Computed values

Formula & Symmetry & Case & Method & Remark & Result & observed \\
\hline
NbPd$_{14}$Au & P4/mmm & neutral palladium-site vacancy (VPd) (site 1 of 5), 32-atom host supercell, chemical potentials taken from the elemental phases & r2SCAN+SOC & - & defect formation energy 1.64 eV & - \\
Zr$_3$NbC$_2$N$_2$(11$\bar{2}$0) & P$\bar{6}$m2 & 4.8 Å thick film & r2SCAN+D3(BJ) & - & work function Φ 3.49 eV & - \\
NaCuBrI(11$\bar{2}$0) & P3m1 & 4.3 Å thick film & AM05 & - & ionisation energy 4.67 eV & - \\
Zr$_7$TaC$_4$N$_4$ & Pm & hafnium at the zirconium position (HfZr) (site 3 of 7), site fraction 1/21 & HSEsol & - & D(E) averaged from about 0.4 eV below to about 0.4 eV above E$_F$ 0.235 states/eV per atom & - \\
VCrMnSi(1 1 0) & F$\bar{4}$3m & 4.0 Å thick film & r2SCAN & doubtful & D(E) averaged from about 0.2 eV below to about 0.2 eV above E$_F$ 0.525 states/eV per atom; spin polarization around the Fermi energy -32.06 %; largest local magnetic moment (spin contribution) 3.072 μ_B & - \\
ThAsS & P4/nmm & neutral As vacancy, 24-atom cell, from the pure elements & r2SCAN & doubtful & defect formation energy 1.43 eV & - \\
ZnInPS & R3m & (11-20) surface, 16.0 Å film & HSE06 & - & average nearest-neighbor distance 2.396 Å; distance between the top and bottom atomic planes of the slab 14.92 Å; minimum interatomic distance 2.338 Å & - \\
ScRhNi2B & P4/mmm & neutral B vacancy, 30-atom cell & PBEsol & - & D(E) averaged from about 0.4 eV below to about 0.4 eV above E$_F$ 0.505 states/eV per atom & - \\
Hf$_2$Zr$_2$Al$_3$ & Cmmm & neutral hafnium-site vacancy (VHf), 28-atom host supercell, chemical potentials taken from the elemental phases & PET-OMAD-S (machine-learned potential) & - & defect formation energy 2.09 eV & - \\
LiRaAgAs$_2$ & I$\bar{4}$m2 & - & PBEsol & - & elastic modulus C$_{33}$ 77.05 GPa; elastic modulus C$_{44}$ 42.16 GPa; ν (Hill average) 0.240; longitudinal wave velocity of the polycrystalline aggregate 3.733 km/s; transverse acoustic velocity v$_T$ in polycrystalline form 2.182 km/s; Debye temperature from elastic wave velocities 254.2 K & - \\
CoNi$_3$Cu$_2$Al$_6$ & Amm2 & neutral copper-on-nickel antisite (CuNi) (site 1 of 3), cell size N$_{atoms}$ = 24 & PBEsol & doubtful & net magnetic moment of the simulation cell (spin only) 0.228 μ_B; largest local magnetic moment (spin contribution) 0.122 μ_B & - \\
Zn$_8$S$_5$SeTe$_2$ & P3m1 & neutral sulfur-on-tellurium antisite (STe) (site 1 of 2), cell size N$_{atoms}$ = 64 & HSE06 & - & mean outward displacement of first-shell atoms from the defect site -0.207 Å; maximum host-atom displacement 0.234 Å & - \\
Sr$_2$MgRhO$_6$(1 0 0) & I4/m & 5.5 Å thick film & HSE06 & not the ground state & calculated band-gap energy 0.89 eV & - \\
Bi2Se3O10 & C2/c & - & MACE-MPA-0 (machine-learned potential) & - & E$_f$ -1.13 eV atom⁻¹ & - \\
Ag2TeS2Se & Cc & Bi substituting for Te, 1 in 8 & HSE06 & doubtful: the cell isn't fully relaxed & calculated width of the largest electronic gap close to E$_F$ 2.106 eV; calculated occupied-unoccupied gap 0.000 eV & - \\
TaFe$_2$Sn & Fm$\bar{3}$m & antimony at the tin position (SbSn), site fraction 1/8 & MS0 & not the ground state; doubtful: it includes the strain energy of another functional's geometry & energy of substitution -0.12 eV & - \\
SrRu2O6 & P-31m & (11-20) surface, 5.2 Å film & r2SCAN & - & average nearest-neighbor distance 1.878 Å; distance between the top and bottom atomic planes of the slab 4.561 Å; minimum interatomic distance 1.728 Å & - \\
HfTi2VSe8 & - & I substituting for Se (next to 1 Hf and 2 Ti) in a sheet, 1 in 16 & HSE06 & doubtful: the cells may be in different spin or electronic states, so their differences needn't come from the stated change & net magnetic moment of the simulation cell (spin only) 4 μ_B; largest local magnetic moment (spin contribution) 1.867 μ_B & - \\
Zr3C2Si & P63/mmc & Ge substituting for Si, 1 in 8 & r2SCAN & - & D(E) averaged from about 0.4 eV below to about 0.4 eV above E$_F$ 0.279 states/eV per atom & - \\
ordered PdIn$_{0.5}$Al$_{0.5}$(1 1 0) & P4/mmm & 13.0 Å thick film & r2SCAN & - & average nearest-neighbor distance 2.628 Å; distance between the top and bottom atomic planes of the slab 11.32 Å; minimum interatomic distance 2.523 Å & - \\
Ge & P43212 & - & GLLB-SC & - & calculated band-gap energy 0.69 eV & - \\
Hf2ZrC3 & P-3m1 & Nb substituting for Zr, 12.5% Nb & r2SCAN & - & cell parameter a 3.290 Å; c-axis lattice parameter 16.13 Å; mean distance between the dopant and its 6 nearest neighbours 2.288 Å; change in average atomic volume -0.702 % & - \\
AlSCl & - & nanosheet & HSEsol & doubtful & EA 4.11 eV & - \\
CdS(11$\bar{2}$0) & R3m & 4.1 Å thick film & HSEsol & - & calculated band-gap energy 3.15 eV & bulk CdS (hexagonal, P63mc): band gap 2.42 eV \\